Within DFT-r2SCAN, Sc3Ga (space group P63/mmc) is found to have an elongation of the equilibrium crystal habit of 1.06, a flatness of the equilibrium crystal shape of 1, a mean specific surface energy of the Wulff polyhedron of 1.287 J m⁻², a formation energy E_f of 5 nm NPs of -0.168 eV per atom and a Wulff crystal sphericity of 0.96.
Within DFT-r2SCAN, bismuth oxytelluride (Bi₂O₂Te) (space group I4/mmm, no. 139) is found to have an elongation of the equilibrium crystal habit of 1, a flatness of the equilibrium crystal shape of 1.089, a Wulff area fraction of the main facet family of 38 %, a mean specific surface energy of the Wulff polyhedron of 0.40 J m⁻², a formation energy E_f of 5 nm NPs of -0.890 eV per atom and a Wulff crystal sphericity of 0.96.